{"formula": "NaUI4", "sg": "C2/m, monoclinic", "xc": "HSE06", "calculated electronic band gap of a single layer [eV]": 2.02}